DFT results

- tetragonal CaZrPd2 in P4/mmm: RPA@PBEsol (remark: doubtful: it includes the strain energy of another functional's geometry) ΔE_f -0.67 eV/atom
- KLiHgF6 in P312: TPSS (remark: doubtful: it includes the strain energy of another functional's geometry) ΔE_f -1.74 eV/atom
- tetragonal La2NbAsO8 in I-4m2: WC ΔE_f -2.73 eV/atom
- orthorhombic Ag3Si in Cmmm: HSE06 (remark: doubtful: it includes the strain energy of another functional's geometry) ΔE_f 0.23 eV/atom
- monoclinic BaAl2O4 in C2: MS0 ΔE_f -3.30 eV/atom; vs experimental value: BaAl2O4 (P63): formation enthalpy -557.88 kcal/mol (298 K)
- monoclinic Co4CdInGe4 in C2/m: r2SCAN ΔE_f 0.11 eV/atom
- YNi3Al2 in Cmmm: r2SCAN ΔE_f -0.59 eV/atom
- Na3Ag2AuF6 in C2/m: HSE06 ΔE_f -1.91 eV/atom
- tetragonal Pd2AgSn in P4/mmm: HSE06 (remark: doubtful: it includes the strain energy of another functional's geometry) ΔE_f -0.46 eV/atom
- orthorhombic Mg5SSe4 in Immm: PBEsol ΔE_f -1.30 eV/atom
- tetragonal Y2ScZn in P4mm: HSE06 ΔE_f -0.17 eV/atom
- Sr2IrH5 in I4mm: LDA (remark: doubtful: it includes the strain energy of another functional's geometry) ΔE_f -0.74 eV/atom
- cubic Laves phase TiCo2: SevenNet-0 (machine-learned potential) ΔE_f -0.36 eV/atom
- orthorhombic GaAl2P2Sb in Imm2: r2SCAN ΔE_f -0.47 eV/atom
- cubic RuZnGaAl in F-43m: PBEsol ΔE_f -0.10 eV/atom
- monoclinic Al2In2PAsSb2 in Cm: TM ΔE_f -0.12 eV/atom